Simulation summary

Compound, System, Method, Remark, Result
α-cristobalite SiO2(101) with 4.9 Q³ silanols/nm², "C atom (in C8H12HfNO2; bonded to 3 H and N; one of 2 alike) of the adsorbed product of the step O-Hf(C5H5)(NMe2)2* + HCOOH → O-Hf(C5H5)(NMe2)(O2CH)* + HNMe2 (earlier: HfCp(NMe2)3 binds at O-H and loses NMe2 as HNMe2), at a coverage of 0.61/nm²", PBEsol ΔSCF on r2SCAN+rVV10 geometries, "its lab check passed, but had no case like this; the product may have lower forms", "C 1s BE (vs. E_vac of the adsorbate-free surface, one-point calibration to experiment) 290.85 eV"
clean amorphous InGaZnO4, "C atom (in C5H5; bonded to H and 2 C, and to In of the surface) of reacted MgCp2 (split into C5H5Mg (on O and Zn) and C5H5 (on In)), at a coverage of 0.86/nm²", PBEsol ΔSCF on r2SCAN+rVV10 geometries, "its lab check passed, but had no case like this; one small patch, and a learned potential made the glass; other products may be lower", "C 1s BE (vs. E_vac of the adsorbate-free surface, one-point calibration to experiment) 289.90 eV"
bare Mo(110), "C atom (in C4H10Al; bonded to 2 H, C and Al, and to Mo of the surface) of reacted AlEt3 (split into C4H10Al (on Mo) and C2H5 (on Mo)), coverage 0.89 per nm²", RPBE ΔSCF on r2SCAN+rVV10 geometries, "its lab check passed, but had no case like this; other products may be lower", "EB(C 1s) (EF = 0, calibrated to one experimental line) 283.68 eV"
"Ir(111), with a quarter layer of O in fcc hollows (2×2)", "C atom (in C2H5; bonded to 3 H and C) of reacted AlEt3 (split into C4H10Al (on Ir and O) and C2H5 (on O)), coverage 0.98 per nm²", PBEsol ΔSCF on r2SCAN+rVV10 geometries, "its lab check passed, but had no case like this; other products may be lower", "EB(C 1s) (EF = 0, calibrated to one experimental line) 284.06 eV"
"amino-functionalized (001) facet of monoclinic-phase HfO2, carrying 3.8 NH2 bridges and 3.8 OH bridges per nm²", "C atom (in C2H3O2; bonded to 2 O and C) of reacted acetic acid (split into C2H3O2 (on Hf) and H (on N)), at a coverage of 0.95/nm²", PBEsol ΔSCF on r2SCAN+rVV10 geometries, "its lab check passed, but had no case like this; the surface is metastable, as it has a lower form; other products may be lower; less sure, as electrons probably drifted into a level that the hole pulls down", "C 1s BE (vs. E_vac of the adsorbate-free surface, one-point calibration to experiment) 292.99 eV"
bare α-Al2O3(0001), "C atom (bonded to 3 H and O) of intact adsorbed MeOH, coverage 0.73 per nm²", r2SCAN ΔSCF on r2SCAN+rVV10 geometries, -, "C 1s BE (vs. E_vac of the adsorbate-free surface, one-point calibration to experiment) 292.76 eV"
bare (0001)-oriented ruthenium surface, "C atom (bonded to 3 H and C) of intact adsorbed Pt(MeCp)Me3, at a coverage of 0.99/nm²", r2SCAN ΔSCF on r2SCAN+rVV10 geometries, "its lab check passed, but had no case like this; partly dissociated, with a bond stretched by over 18%; at best metastable, as a reacted form is lower", "EB(C 1s) (EF = 0, calibrated to one experimental line) 285.00 eV"
β-Si3N4(0001) with 6.0 NH2 and 6.0 NH per nm², "C atom (in C3H12HfN3; bonded to 3 H and C) of the adsorbed product of the step N-Hf(NH2)(NEtMe)2* + NH3 → N-Hf(NH2)2(NEtMe)* + HNEtMe (earlier: Hf(NEtMe)4 binds at N-H and loses NEtMe as HNEtMe, then NH3 replaces the grafted group's NEtMe with NH2, releasing HNEtMe), coverage 0.67 per nm²", HSE06 ΔSCF on r2SCAN+rVV10 geometries, "its lab check passed, but had no case like this; the product may have lower forms", "C 1s BE (vs. E_vac of the adsorbate-free surface, one-point calibration to experiment) 288.50 eV"